Simulation summary

Task: estimate the HISS result for a (100)-oriented surface of RbLiZnO₂ (space group I-4m2, #119) (7.0 Å slab).
Answer: ionization potential (IP) 5.64 eV

Q: What does r2SCAN+rVV10 give for a (010)-oriented surface of ordered InGa₀.₅Al₀.₅S₃ (space group C2/c, #15) (7.8 Å slab)?
A: The ionization potential (IP) is 6.26 eV.

Q: What does HSE06 give for a (100)-oriented surface of B₅N₄P (space group I-4, #82) (12.1 Å slab)?
A: The ionization potential (IP) is 5.59 eV.

Task: estimate the r2SCAN+D3(BJ) result for a 2D form of Nb₂Mo₃S₇Se₃ (space group Cm, #8) (1-layer) (remark: doubtful).
Answer: ionization potential (IP) 6.09 eV

Task: estimate the PBEsol result for a (001)-oriented surface of ordered PbS₀.₅Te₀.₅ (space group C2/m, #12) (14.3 Å slab).
Answer: ionization potential (IP) 4.09 eV

Task: estimate the PBEsol result for a (110)-oriented surface of CsVCl₆ (space group F-43m, #216) (10.6 Å slab).
Answer: ionization potential (IP) 7.03 eV

Task: estimate the r2SCAN result for a (11-20)-oriented surface of Hf₂ZrSiC₄ (space group P3m1, #156) (3.5 Å slab).
Answer: ionization potential (IP) 3.67 eV

Q: What does HSE06 give for a (100)-oriented surface of K₂NaNbSe₄ (space group I-42m, #121) (15.9 Å slab) (remark: doubtful: the cells may differ in a second way, such as a distortion that only some of them made, so their differences needn't come from the stated change)?
A: The ionization potential (IP) is 6.20 eV.

Task: estimate the HISS+SOC result for a (100)-oriented surface of BaMgBiF (space group P4/nmm, #129) (13.9 Å slab).
Answer: ionization potential (IP) 3.36 eV

Task: estimate the r2SCAN result for a (110)-oriented surface of monoclinic zirconium oxide (10.9 Å slab).
Answer: ionization potential (IP) 6.11 eV

Q: What does HSE06 give for the (010) surface of Na2Li2NpO5 (space group Cm) (6.7 Å film)?
A: The ionization potential (IP) is 5.17 eV.

Q: What does PBEsol give for a (110) film of FeP4 (about 9 Å thick, with As for the outermost P)?
A: The ionization potential (IP) is 4.98 eV.

Task: estimate the LDA result for a 2D form of RhPCl₂ (remark: doubtful).
Answer: ionization potential (IP) 7.22 eV

Q: What does HSE06 give for substitutional Ge on the Ga site in a sheet of GaSF (1-in-12 replacement)?
A: The ionization potential (IP) is 7.00 eV.

Q: What does HSEsol give for a (010)-oriented surface of monoclinic Cu₂SiS₃ (11.0 Å slab)?
A: The ionization potential (IP) is 6.08 eV.

Q: What does r2SCAN+D3(BJ) give for a sheet of Sb2SeTe2 (space group C2/m) (1 layer)?
A: The ionization potential (IP) is 5.25 eV.